{"compound": "CdZnO2", "space_group": "Pna21", "method": "B3LYP", "theoretical largest energy gap near the Fermi level [eV]": 1.913, "theoretical E_gap (HOMO-LUMO) [eV]": 1.913}
{"compound": "Bi2 Ca2 Se5", "space_group": "P-3m1", "system": "arsenic-for-selenium substitution (next to 3 Bi), 5% As", "method": "r2SCAN+D3(BJ)", "remark": "doubtful: the moment doesn't fit the electron count, so bands are partly filled on this k-mesh", "cell spin magnetic moment [Bohr magnetons]": 0.556, "largest atomic spin magnetic moment [Bohr magnetons]": 0.160}
{"compound": "Cs2CoS2F", "space_group": "P-3m1", "system": "Ba substituting for Cs, 1 in 8", "method": "HISS", "theoretical E_gap (HOMO-LUMO) [eV]": 2.182, "cell spin magnetic moment [Bohr magnetons]": 3, "largest atomic spin magnetic moment [Bohr magnetons]": 2.693}
{"compound": "NbRu3", "space_group": "P63/mmc", "system": "(0001) surface, 6.5 Å film", "method": "rMS-RPBEl", "electronic DOS in a window of about ±0.2 eV centered on the Fermi energy [states/eV per atom]": 1.140}
{"compound": "palmierite-type Sr₃V₂O₈", "system": "arsenic-for-oxygen substitution (2-fold site), 1 in 16", "method": "EV93", "cell spin magnetic moment [Bohr magnetons]": 1.002, "largest atomic spin magnetic moment [Bohr magnetons]": 0.358}
{"compound": "Sb2 Se1 Te2", "space_group": "P-1", "system": "isolated sheet, 2 layers", "method": "r2SCAN+D3(BJ)", "CBM depth below vacuum [eV]": 4.40}
{"compound": "Ca2 O4 Zr1(010)", "space_group": "Pbam", "system": "19.6 Å film", "method": "HSE06", "ionization energy [eV]": 5.78}
{"compound": "Hf1 S9 Se1 Sn4", "space_group": "Cm", "method": "rVV10", "remark": "doubtful", "hole effective mass mh* harmonically averaged over directions [mₑ]": 0.488}
{"compound": "Ag1 Rb1 Se2 Zn1", "space_group": "C2/m", "system": "lead-for-silver substitution, 1 in 6", "method": "r2SCAN", "lattice parameter a [angstrom]": 6.015, "b [angstrom]": 14.09, "cell length c [angstrom]": 6.830, "doped-site bond distance d_avg, averaged over the 2 nearest neighbours [angstrom]": 3.013, "volume change per atom [%]": 3.084}
{"compound": "YFe4As2", "space_group": "P42/mnm", "system": "(100) surface, 10.7 Å film", "method": "r2SCAN", "remark": "doubtful", "work function φ [eV]": 4.50}
{"compound": "Ca1 Cl6 Mn1", "space_group": "C2", "method": "r2SCAN", "remark": "doubtful", "hole effective mass mh* harmonically averaged over directions [mₑ]": 2.738}
{"compound": "CaAu7", "space_group": "Fm-3m", "system": "neutral Ca vacancy, 32-atom cell", "method": "r2SCAN+SOC", "electronic DOS in a window of about ±0.4 eV centered on the Fermi energy [states/eV per atom]": 0.342}